Simulation summary

compound, space group, theory, result
rock salt tin arsenide, -, r²SCAN, G 43 GPa; Young's modulus E 108 GPa
Hf2Zr2O, No. 123, GGA-PBEsol, average volume per atom 18 Å³/atom
Sr2Pd4P3, I-4m2, isotropic Eliashberg theory in r2SCAN, superconducting critical temperature T_c from the isotropic Eliashberg equations 0.2 K
3R-zirconium dichloride, -, Boltzmann equation in r2SCAN+rVV10, "relative coherence contribution to the lattice thermal conductivity at 300 K (BTE, r2SCAN) 0.11 %; ratio of maximum to minimum directional lattice thermal conductivity at 300 K from the Boltzmann transport equation with the r2SCAN functional 19.66; 300 K lattice thermal conductivity (LTC) in the lowest-κ direction from r2SCAN Boltzmann transport calculations 1.89 W m-1 K-1; mean relative spectral width of the phonon modes at 300 K from Boltzmann transport theory at the r²SCAN level 0.37 %; r2SCAN BTE lattice thermal conductivity at 300 K, averaged over x, y and z 25.36 W m-1 K-1"